Simulation summary

Sb3S2 (space group I4/mmm)
functional: DFT-HSE06
calculated band gap: 0.0 eV

Sc6O (space group P-31m), -4.5% uniaxial strain along [0001]
functional: r2SCAN-L
calculated band gap: 0.0 eV